Computed values

We ran DFT (r2SCAN) on SrIrGe3 in #107 and found that its intrinsic resistivity at 300 K is 28 μΩ-cm.
When NaAg2SbTe4 in #123 is calculated with r²SCAN+rVV10, the calculated density is 6.75 g/cc, the cohesive energy (E_coh) is 2.72 eV per atom and the DOS at the Fermi level is 0.518 per eV per atom.
When SmAsO4 in #88 is calculated with DFT (r2SCAN), the electronic dielectric constant is 3.71, the lowest optical phonon frequency is 122 1/cm, the maximum zone-center phonon frequency with LO-TO splitting is 891 1/cm and the spectral width with ε′ < 0 between 770 and 1250 cm⁻¹ is 70 1/cm.
We ran HSE06, on the structure from r²SCAN+rVV10 on SrZrN2 in #166 and found that its HSE06 electronic dielectric constant is 7.81.
When CaMgPb2 in #123 (wavelength: 633, thickness: 10) is calculated with PBEsol, for the best-conducting or the mean polarisation, the lowest plasmon energy ħω_p (highest-conductivity or averaged polarization) is 11.69 eV.
We ran DFT (PBEsol) on ThB4 in #127 and found that its full-QHA αV/3 at 300 K (PBEsol) is 5.1 ×10⁻⁶ K⁻¹ and its fraction of the positive thermal expansion canceled by negative-Grüneisen modes at 300 K (PBEsol) is 0.0 %.
When CaGe2O5 in #55 is calculated with an optimally tuned hybrid with spin-orbit coupling, the calculated Eg is 5.9 eV.
When PbI4 in #139 is calculated with rev-vdW-DF2, the calculated density is 5.75 g/cc, the energy relative to competing phases is 285 meV/atom and the DOS at the Fermi level is 2.01 per eV per atom.
We ran r²SCAN+rVV10 on AgBi6S9 in #12 and found that its calculated density is 6.81 g/cc, its energy relative to competing phases is 49 meV/atom, its cohesive energy (E_coh) is 3.26 eV per atom and its DOS at the Fermi level is 0.23 per eV per atom.
We ran DFT (r2SCAN) on ScTiCN in R3m and found that its E_f is -1.4 eV per atom.
When calcite-type GaBO3 in #167 is calculated with DFT (r2SCAN), the calculated density is 4.98 g/cc, the energy relative to competing phases is -28 meV/atom and the cohesive energy (E_coh) is 5.85 eV per atom.
We ran DFT (PBEsol) on LiNbO3-type LiOsO3 in R3c and found that its calculated density is 8.44 g/cc and its DOS at the Fermi level is 0.25 per eV per atom.
We ran r²SCAN+rVV10 on KCu2S2 in #62 and found that its atomic volume is 18 A^3/atom.
When LaGeBi in #63 is calculated with r²SCAN+rVV10, the E_f is -0.8 eV per atom.
When Li2MgPt in F-43m is calculated with DFT (PBE), the calculated density is 6.24 g/cc, the energy relative to competing phases is 0 meV/atom, the cohesive energy (E_coh) is 3.09 eV per atom and the DOS at the Fermi level is 0.31 per eV per atom.
When Rb2ZrS3 in #63 is calculated with hybrid DFT (HSE06), the calculated Eg is 2.6 eV.